tetragonal Hf2FeCoSb2 (space group P-4m2); r2SCAN meta-GGA; shear modulus G 82 GPa; elastic modulus 206 GPa
Co3Ni5 (space group P2/m); r2SCAN meta-GGA; shear modulus G 102 GPa; elastic modulus 265 GPa
tetragonal Fe5Co4Al (space group P4/mmm); r2SCAN meta-GGA; shear modulus G 98 GPa; elastic modulus 250 GPa